Calculated properties

According to r²SCAN, the (001) face of Ir4CuB3 [Pmmm] has a surface formation energy of 1.86 J/m^2.

According to r²SCAN, the (11-23) face of Ca3CoMnO6 [R-3c] (remark: may be polar) has a surface formation energy of 1.39 J/m^2.

At the r2SCAN+rVV10 level, the (021) face of Au2SnSe3 [Cc] shows a surface formation energy of 0.33 J/m^2.

At the r²SCAN level, the (0001) face of Hf6InN [R-3] shows a surface formation energy of 1.76 J/m^2.

At the r²SCAN level, the (0001) face of CePa2O7 [R-3m] shows a surface formation energy of 0.99 J/m^2.

At the r²SCAN level, the (111) face of copper tantalum telluride (Cu3TaTe4) [P-43m] (remark: may be polar) shows a surface formation energy of 0.60 J/m^2.

At the r²SCAN level, the (110) face of Cu2ZnSiSe2S2 [Pc] (remark: may be polar) shows a surface formation energy of 0.33 J/m^2.

At the r²SCAN level, the (110) face of SrMg11Pt [C2/m] shows a surface formation energy of 0.71 J/m^2.

At the r²SCAN level, the (111) face of Au3HfTe4 [P-43m] shows a surface formation energy of 0.39 J/m^2.

At the r2SCAN+rVV10 level, the (001) face of Sn2(BF4)F3 [Pnma] shows a surface formation energy of 0.17 J/m^2.

According to RPBE, the (101) surface of Pd4ZnSi [Pnma] has a surface formation energy of 1.13 J/m^2.

According to r²SCAN, the (33-1) face of HfZr2O [C2/c] has a surface formation energy of 1.99 J/m^2.

At the r²SCAN level, the (2-1-12) surface of Ta6CN2 [P-31m] shows a surface formation energy of 3.13 J/m^2.

At the r²SCAN level, the (10-14) face of Sc8Ti9RhB36 [R-3m] shows a surface formation energy of 3.11 J/m^2.

At the r²SCAN level, the (100) surface of BiScS2 [P21/m] shows a surface formation energy of 0.39 J/m^2.

According to r²SCAN, the (114) face of α-MgPd3 [I4/mmm] has a surface formation energy of 1.38 J/m^2.